Simulation summary

Formula	Symmetry	Case	Method	Density of states within about 0.2 eV of the Fermi energy [states/eV per atom]
RhSrZn	Pnma	(010) slab, 9.0 Å film	optB88-vdW	0.440
CrTi₅	Cmmm	(100) slab, 8.9 Å film	DFT (PBEsol)	1.463
Mo₆NbV₂W₃	Cmmm	(010) slab, 9.4 Å film	r²SCAN+SOC	0.872
Ca2Ni	Pnma	(010) surface, 7.9 Å film	HSE12s	0.552
Co₂CuTi₂	P4/mbm	(100) slab, 6.7 Å film	HSE06 hybrid DFT	0.580
Pd8AuIn2	Immm	(010) surface, 10.6 Å film	MGGAC	0.646
AuNb₅	Cmmm	-	vdW-DF3-opt1	0.926
PtRu₄Sc₅	P4/mmm	-	HSE06 hybrid DFT	0.379